Q: What does PET-MAD-S 1.6 (machine-learned potential) give for Ba<sub>4</sub>C<sub>2</sub>N<sub>4</sub>Br<sub>2</sub>ICl (P1, No. 1)?
A: The transverse speed of sound in a polycrystal is 1.626 km/s and the elastic Debye temperature is 180.9 K.

Task: estimate the PET-OMat-S (machine-learned potential) result for Fe<sub>4</sub>Co<sub>8</sub>InGa<sub>3</sub> (Pm-3m, No. 221).
Answer: transverse speed of sound in a polycrystal 2.980 km/s and elastic Debye temperature 432.3 K

Q: What does DFT-r2SCAN give for V2Zn3HgGa2 (Fmmm)?
A: The transverse speed of sound in a polycrystal is 2.811 km/s and the elastic Debye temperature is 379.9 K.

Task: estimate the PET-OMat-S (machine-learned potential) result for AgRh<sub>3</sub>NiPt<sub>4</sub> (Fmm2, No. 42).
Answer: transverse speed of sound in a polycrystal 2.210 km/s and elastic Debye temperature 300.4 K

Task: estimate the MACE-MPA-0 (machine-learned potential) result for Mn<sub>4</sub>AlZn<sub>3</sub> (I4/mmm, No. 139).
Answer: transverse speed of sound in a polycrystal 3.058 km/s and elastic Debye temperature 425.4 K

Task: estimate the PET-OMat-S (machine-learned potential) result for Hf<sub>4</sub>MoWSi<sub>4</sub> (P4/m, No. 83).
Answer: transverse speed of sound in a polycrystal 3.265 km/s and elastic Debye temperature 420.8 K

Task: estimate the DFT-PBEsol result for LaCoNiAs<sub>2</sub> (I-4m2, No. 119).
Answer: transverse speed of sound in a polycrystal 2.313 km/s and elastic Debye temperature 302.3 K

Q: What does PET-MAD-S 1.6 (machine-learned potential) give for HfAgAu<sub>3</sub> (Amm2, No. 38)?
A: The transverse speed of sound in a polycrystal is 1.164 km/s and the elastic Debye temperature is 149.2 K.

Task: estimate the PET-OMat-S (machine-learned potential) result for Ti<sub>4</sub>V<sub>2</sub>Co<sub>5</sub>Ir (Cm, No. 8).
Answer: transverse speed of sound in a polycrystal 2.664 km/s and elastic Debye temperature 376.6 K

Q: What does DFT-HSE06 give for NbVMoSi (Ama2, No. 40)?
A: The transverse speed of sound in a polycrystal is 3.958 km/s and the elastic Debye temperature is 538.6 K.

Q: What does DFT-PBEsol give for MgMnCu<sub>2</sub>S<sub>4</sub> (I-42m, No. 121)?
A: The transverse speed of sound in a polycrystal is 2.017 km/s and the elastic Debye temperature is 257.8 K.

Task: estimate the SevenNet-l3i5 (machine-learned potential) result for In2Ga2ZnCuO8 (Pm).
Answer: transverse speed of sound in a polycrystal 2.695 km/s and elastic Debye temperature 393.5 K

Q: What does DFT-PBEsol give for VSnO<sub>4</sub> (I4<sub>1</sub>md, No. 109)?
A: The transverse speed of sound in a polycrystal is 3.960 km/s and the elastic Debye temperature is 594.1 K.

Q: What does PET-OMat-S (machine-learned potential) give for Li<sub>4</sub>Ga<sub>4</sub>S<sub>4</sub>Te<sub>3</sub>Se (P1, No. 1)?
A: The transverse speed of sound in a polycrystal is 2.173 km/s and the elastic Debye temperature is 248.4 K.

Task: estimate the PET-MAD-S 1.6 (machine-learned potential) result for Mg<sub>6</sub>SeS<sub>2</sub>Te<sub>3</sub> (P31m, No. 157).
Answer: transverse speed of sound in a polycrystal 2.272 km/s and elastic Debye temperature 248.4 K

Task: estimate the DFT-PBEsol result for GdNiAl (P-62m).
Answer: transverse speed of sound in a polycrystal 2.235 km/s and elastic Debye temperature 285.6 K